{"formula": "Au1 Ge1 La1", "sg": "No. 186", "xc": "LDA (VWN)", "density of states within about 0.4 eV of the Fermi energy [states/eV per atom]": 0.364}
{"formula": "Pt4P7Sb", "sg": "R3", "case": "Sn substituting for P (site 2 of 3), 14.3% Sn", "xc": "r²SCAN", "calculated largest Eg near the Fermi energy [eV]": 0.225, "calculated E_gap (HOMO-LUMO) [eV]": 0.000}
{"formula": "Ge1 Si1", "sg": "No. 8", "case": "neutral Ge vacancy (site 5 of 6), Si-rich limit, 36-atom supercell", "xc": "r²SCAN", "remark": "doubtful: it includes the strain energy of another functional's geometry", "energy of formation [eV]": 3.74}
{"formula": "CoNi2Si6", "sg": "Immm", "case": "(100) surface, 5.7 Å film", "xc": "r²SCAN", "work function [eV]": 4.97}
{"formula": "TaVH", "sg": "Cm", "case": "(010) surface, 8.1 Å film", "xc": "GGA-PBE", "remark": "doubtful: it includes the strain energy of another functional's geometry", "surface formation energy [J m-2]": 2.76}
{"formula": "monoclinic In2Ge2O7 (110)", "case": "thickness t = 5.3 Å", "experimental value": "bulk In2Ge2O7 (C2/m): band gap 4.43 eV", "xc": "HSE06@PBE", "calculated bandgap energy [eV]": 3.18}
{"formula": "H1 K1 (110)", "sg": "No. 225", "case": "thickness t = 15.9 Å", "xc": "GGA-PBEsol", "separation of the film's two opposite outermost atomic planes [Å]": 13.72, "closest atom–atom distance [Å]": 2.677}
{"formula": "As3 I3 Te2 W4", "sg": "No. 6", "xc": "LDA", "calculated bandgap energy [eV]": 0.00}
{"formula": "KScO2", "sg": "R-3m", "xc": "MACE-MPA-0 (machine-learned potential)", "formation energy from the elements [eV per atom]": -2.89}
{"formula": "Co", "sg": "No. 225", "case": "substitutional Ni, 12.5% Ni-doped", "xc": "r²SCAN", "density of states within about 0.4 eV of the Fermi energy [states/eV per atom]": 0.863, "spin polarisation near the Fermi level [%]": -70.36, "cell spin magnetic moment [μ_B]": 13.63, "largest atomic spin magnetic moment [μ_B]": 1.974}
{"formula": "Hf1 Ti3", "sg": "No. 47", "xc": "PET-MAD-S 1.6 (machine-learned potential)", "volume [A^3/atom]": 18.9}
{"formula": "C1 Hf1 N2 Zr2", "sg": "No. 156", "case": "neutral N vacancy (next to 6 Zr), cell size N_atoms = 24", "xc": "r²SCAN", "density of states within about 0.4 eV of the Fermi energy [states/eV per atom]": 0.278}